Calculated properties

We ran PBEsol on HSE06 geometries on Ge on Si's site next to Te on Si's site in diamond cubic Si [Fd-3m] (charge +1, spin 1/2, about C3v symmetry, nucleus: Si with 4 Si at 2.35 to 2.36 Å, 8.17 Å from the atom with the most spin, mean of 6 alike) (remark: probably depends on the cell's size; sensitive to the k-mesh) and found that its ∫(ρ↑ − ρ↓) dV over the atom's Voronoi cell is 0.005 electrons. When atomic fluorine occupying a subsurface interstice of the stepped Ir(211) facet (the most weakly bound atom of an adsorbed layer of 9.6 F atoms/nm² (7 per cell), with the others left on the surface, most stable site up to 2.15 Å deep) is calculated with rev-vdW-DF2 (remark: this method missed its lab check on pure metals; metastable, as a structure with a displaced host atom lies over 1 eV lower), the relative energy (on-surface fluorine taken as zero) is 5.22 eV. We ran HISS on interstitially incorporated O close to where the SiO2 film meets the 4H-SiC(1-100) substrate (0.1 Å into the amorphous SiO2 from interface 2, bonded to 1 C + 2 Si at charge +2, bonded to 2 Si at charge -2, Fermi level at the VBM of 4H-SiC, against O2 molecules) (remark: one site in one model; not checked against measurements) and found that its ΔEf, charge state +2 is -3.30 eV, its ΔEf, charge state +1 is -2.90 eV and its ΔEf, charge state 0 is -1.57 eV. We ran ωB97X-D3(BJ) on the reactant complex of the gas-phase ligand exchange Cu(hfac)(vtms) + BH3 → CuH(vtms) + BH2OC(CF3)(CHC(CF3)(O)) (singlet; hfac: hexafluoroacetylacetonate, vtms: vinyltrimethylsilane, SiC5H12) and found that its Cu-O internuclear distance for the bond broken in going from reactants to products is 2.10 angstrom, its MBO(Cu–O) for the bond broken during the reaction is 0.61, its B-H internuclear distance for the bond broken in going from reactants to products is 1.25 angstrom, its MBO(B–H) for the bond broken during the reaction is 0.80, its Cu–H distance (bond formed in the reaction) is 1.88 angstrom and its Mayer bond order of the Cu–H bond formed in the reaction is 0.18. We ran PBEsol ΔSCF on HSE06 geometries on an O atom (bonded to 4 Al at 1.77 to 2.14 Å; 2.0 Å from the defect's centre; 2.6 Å into the amorphous Al2O3 from the interface at the C face (000-1) of 4H-SiC) at an O vacancy (charge 0; 2.1 Å into the amorphous Al2O3 from the interface at the C face (000-1) of 4H-SiC) in a stack of Al2O3 on a 4H-SiC(0001) substrate (remark: atoms' shifts narrowly missed their lab check; one small model of the interface) and found that its O 1s BE shift vs. the same atom without the defect is 0.72 eV, its initial-state term of ΔEB(O 1s) relative to the same atom in the defect-free model is 1.15 eV and its final-state contribution to the O 1s core-level shift relative to the same atom without the defect is -0.43 eV. When rocksalt-structured ZnO with 25% of its cation sites taken by Na and 25% by Al (stress-free, one quasi-random Zn24Na12Al12O48 cell) is calculated with r2SCAN+rVV10 (remark: not checked against measurements), the a-axis lattice parameter is 4.246 angstrom. We ran PBEsol on HSE06 geometries on a hydrogen interstitial defect paired with a tantalum-on-hafnium substitution in o-hafnium(IV) oxide [Pca21, No. 29] (charge -1, spin 1/2, about C1 symmetry, nucleus: Hf with 7 O at 2.04 to 2.25 Å, 3.4 Å from the atom with the most spin) (remark: the electron may be partly the host's own) and found that its ∫(ρ↑ − ρ↓) dV over the atom's Voronoi cell is 0.013 electrons. When centrosymmetric tetragonal P42/nmc ZrO2 with S on 1.56% of the anion positions (stress-free, Zr32O63S cell) is calculated with r2SCAN+rVV10 (remark: this method missed its lab check; the tetragonal cell is distorted, and is tetragonal only on average; functionals disagree widely), the average clamped static dielectric constant is 51.6, the lowest principal low-frequency permittivity at constant strain, electronic plus ionic is 19.2, the intermediate principal value of the clamped static dielectric tensor is 60.6 and the ε_max^S (static, largest principal value) is 75.1. When initially bare Si0.5Ge0.5(100), with buckled dimers (p(2×2)), after adsorbing 13.1 O per nm² (1.23 nm² cell) is calculated with r2SCAN+rVV10 (remark: a rebuilt layer, which a real surface needn't reach; from a provisional projection; one random arrangement of the alloy), the pre-modification mean ICOHP of the Ge-Ge back bonds that survive, at surface Ge that becomes bonded to 1 added O is -4.64 eV and the back-bond strength as mean ICOHP after modification, intact Ge–Ge bonds of surface Ge bonded to 1 added O is -4.81 eV. We ran r2SCAN+rVV10 on the reaction SiH3* + H* → SiH4(g) (recombinative desorption) at two neighbouring top atoms (Ga-SiH3 and Ga-H) on otherwise H-covered GaN(0001) (H on three top atoms in four, 1.05 nm² cell) (remark: this method missed its lab check on barriers; a higher saddle may lie on the way; the saddle covers only a later part of the step; the surface rearranged as it relaxed) and found that its energy barrier is 2.33 eV and its ΔE‡_overall, largest rise from any state to a subsequent one, desorption step included is 2.57 eV. When the first transition state in the aqueous oxidation of the Si-H bond of Si(SiH3)3-H (a cluster model of silicon) by H2O2 (2 further explicit waters, etchant at 1 mol/L, multistep oxidation; at this point: Si-O forms) is calculated with B3LYP-D4/C-PCM, the length of the Si–H bond to the leaving group is 1.546 angstrom, the imag. freq. (abs. value) is 71 cm⁻¹, the Si-O distance (forming bond) is 2.191 angstrom and the entering group–reaction centre–leaving group angle is 174 degrees. When Zn on Al's site next to a vacancy of Al in α-Al2O3 [R-3c] (charge -1, spin 3/2, about C1 symmetry) is calculated with hybrid DFT (HSE06) (remark: the ground state is unsure), the integrated spin density summed over all Al sites is -0.04 electrons, the integrated spin density summed over all O sites is 3.00 electrons and the integrated spin density summed over all Zn sites is 0.03 electrons. We ran ωB97M-V/C-PCM//B3LYP-D4 on Al–As bond oxidation in Al(OH)2(H2O)-AsH2 (AlAs cluster model) by aqueous H2O2 (3 further explicit waters, etchant at 1 mol/L, multistep oxidation) (remark: this method missed its lab check; the change with temperature is unreliable; the metal has fewer neighbors than in many solids, so may react far more easily than its film; the metal may hold too few waters; ωB97M-V's barriers on metals are below measured ones) and found that its log10 of the Eyring rate constant per bond (s⁻¹) at 80 °C and 1 M etchant is 3.7. When the band of the C-H stretch of CH2 bonded to C and two Ru (the higher in wavenumber of 2 such; one mode per cell) at the reacting site after the step ZnEt2 → ZnEt* + Et* on Ru(0001), with a quarter layer of O in hcp hollows (2×2) (1.0 nm² cell) is calculated with rev-vdW-DF2 (remark: the product may have lower forms), the mean bond distance of the stretching bonds is 1.105 angstrom. We ran PBE0-D3(BJ)//ωB97X-D3(BJ) on the reactant complex of the gas-phase ligand exchange NbH3Cp2 + Zn(C2H5)2 → NbH2(C2H5)Cp2 + ZnH(C2H5) (singlet) (remark: not checked against measurements) and found that its relative enthalpy ΔH at 298 K (isolated reactants taken as zero) is -47.5 kJ/mol. We ran PBEsol on rescaled r2SCAN geometries on a freestanding (100) thin film (t = 1.68 nm) of orthorhombic palladium monosilicide (PdSi) [Pnma, No. 62] (24 atomic layers, both faces Si-terminated and cut 0.97 Å above the next Pd layer, 300 K, current along [001]) (remark: not checked against measurements) and found that its Sharvin conductance per unit width is 8.05 G₀/nm, its conductance per unit cross-section in the ballistic limit is 0.374 ×10¹⁵ S/m², its ballistic conductance per unit area relative to bulk is 0.808 and its σ/σ_bulk in the constant relaxation time approximation with τ = τ_bulk is 0.478.